PBEsol+DMFT gives V6N [P-31m, #162] a computed energy band gap of 0.00 eV. DFT (PBEsol) gives CrFe5Ga2 [I4/mmm, #139] a lowest q = 0 optical phonon frequency ν_opt (minus sign if imaginary) of 163.8 cm^-1. DFT (r2SCAN) predicts that Pt2AgCu3Al2 [R3m] has a mean density of states in a window of roughly ±0.2 eV centred on E_F of 0.278 states/eV per atom. hybrid DFT (HSE06) gives TiV2W [Immm, #71] (ε_biax = -1% in the (100) plane) a volume per atom of 14.5 Å3/atom. B3PW91 gives ordered Mg0.25Cd0.75Se0.25S0.25Te0.5 [Cm, #8] a computed direct gap E_g,dir of 1.992 eV. DFT (LDA) predicts that BaTa4C6 [P4/mmm, #123] (-1% axial strain in the [110] direction) has a mean density of states in a window of roughly ±0.4 eV centred on E_F of 0.533 states/eV per atom. vdW-DF2 predicts that W2Ru5 [R-3m] (+2.4% biaxial strain in the (0001) plane) has a computed energy band gap of 0.00 eV. HSE06+BSE gives ordered Sr0.5Ca0.5ZnCl4 [I-4, #82] a binding energy E_bind of the lowest momentum-direct exciton of 0.665 eV, an E_X (lowest bright state) of 5.298 eV, a photon energy at which the absorption coefficient reaches 10 μm⁻¹ of 5.138 eV, a power reflection coefficient at 589 nm of 9.704 % and an index of refraction at 589 nm of 1.905. DFT (r2SCAN) gives Li2CaZrAs4 [P4mm, #99] (ε_biax = +0.75% in the (110) plane) an ε_⊥ (normal to the (110) plane) of -0.466 %. DFT (r2SCAN) predicts that Cu3Co2PtNi2 [Fmmm, #69] has a mean density of states in a window of roughly ±0.2 eV centred on E_F of 0.575 states/eV per atom, an electron spin polarization in an energy window around E_F of -54.88 %, a Voigt–Reuss–Hill shear modulus of 76.28 GPa, an E_VRH of 202.2 GPa, a maximum spin magnetic moment on a single atom of 2.078 μ_B and a Hill-averaged Poisson ratio of 0.325. SevenNet-l3i5+D3(BJ) (machine-learned potential) predicts that C2N2Se3 [Pnma, #62] has a Voigt–Reuss–Hill shear modulus of 5.83 GPa, an E_VRH of 15.14 GPa and a Hill-averaged Poisson ratio of 0.299. rev-vdW-DF2 gives Sn2VSSe5 [P3m1, #156] a net magnetization of 0.13 μB/atom. PBEsol+D3 predicts that As4PbS8 [F-43m, #216] (under an applied pressure of 4.5 GPa) has a power reflection coefficient at 589 nm of 40.78 %, an index of refraction at 589 nm of 4.428, an imaginary part of the refractive index at 589 nm of 0.665, an index of refraction at 193 nm of 1.243 and an imaginary part of the refractive index at 193 nm of 2.276. MS2 predicts that Y2In2Ge2N [I4/mmm, #139] has a mean density of states in a window of roughly ±0.2 eV centred on E_F of 0.348 states/eV per atom. PET-OMat-S+D3(BJ) (machine-learned potential) gives BiInCl6 [R-3] a bulk elastic modulus of 28 GPa. DFT (PBEsol) gives Sc2Cu6Ge [C2/m, #12] (+1.5% axial strain in the [100] direction) (remark: doubtful) a strain energy of 1.599 meV per atom.